DFT results

1. Ag2TaSbO6 (C2/m, no. 12), (11-2) facet: r²SCAN specific surface energy 0.86 J m⁻²
2. Mn3RuIr2Si3 (Amm2, no. 38), (140) facet: r²SCAN specific surface energy 1.97 J m⁻²
3. Ni4PtCu (Amm2, no. 38), (111) facet: r²SCAN specific surface energy 2.17 J m⁻²
4. LuScVFe3 (Cmc21, no. 36), (110) facet: r²SCAN specific surface energy 1.71 J m⁻²
5. Ba3CrS5 (P63/mcm, no. 193), (10-10) facet: r²SCAN specific surface energy 0.46 J m⁻²
6. B2 TiBe, (100) facet: r²SCAN specific surface energy 2.75 J m⁻²
7. FeNiSbAs (Pmn21), (121) surface: r²SCAN specific surface energy 0.85 J m⁻²
8. TiMnH (Pmma, no. 51), (100) facet: r²SCAN specific surface energy 1.78 J m⁻²
9. Cr2TeSe (P-6m2), (20-21) surface: r²SCAN specific surface energy 0.51 J m⁻²
10. ScPdAs (F-43m), (311) surface: r²SCAN (remark: may be polar) specific surface energy 1.43 J m⁻²
11. cobalt bromide (Pna21, no. 33), (011) facet: r2SCAN+rVV10 (remark: may be polar) specific surface energy 0.43 J m⁻²
12. CaAgF4 (I4/mcm, no. 140), (111) facet: r²SCAN specific surface energy 0.63 J m⁻²
13. Cs2RbAg3Bi2 (R-3m), (0001) surface: r²SCAN specific surface energy 0.14 J m⁻²
14. Sr2IrO5 (Pnma, no. 62), (101) facet: r²SCAN specific surface energy 0.70 J m⁻²
15. ScZnIn (F-43m, no. 216), (331) facet: r²SCAN specific surface energy 1.35 J m⁻²
16. Mn2NbAl (Fm-3m, no. 225), (331) facet: r²SCAN specific surface energy 2.01 J m⁻²
17. Ge6As2Te9 (R3m, no. 160), (11-20) facet: r2SCAN+rVV10 specific surface energy 0.39 J m⁻²
18. Cr6PdGa4 (P4/mmm, no. 123), (001) facet: r²SCAN specific surface energy 1.16 J m⁻²
19. silicon dioxide (Cmc21, no. 36), (001) facet: r2SCAN+rVV10 (remark: may be polar) specific surface energy 1.53 J m⁻²; vs experiment: SiO2 (amorphous): mean surface energy = 0.26 J/m² (296 K, total surface energy (enthalpy), heat of solution)
20. Zr2Mn3Ge (P63/mmc, no. 194), (10-10) facet: r²SCAN specific surface energy 1.95 J m⁻²
21. Cs2LaF5 (Cmcm, no. 63), (112) facet: r²SCAN specific surface energy 0.29 J m⁻²
22. tetragonal silicon disulfide (I-42d, no. 122), (111) facet: r²SCAN specific surface energy 0.70 J m⁻²
23. FeIr3 (I-43m, no. 217), (111) facet: r²SCAN specific surface energy 2.29 J m⁻²
24. CsFeSe2 (C2/c, no. 15), (110) facet: r2SCAN+rVV10 specific surface energy 0.43 J m⁻²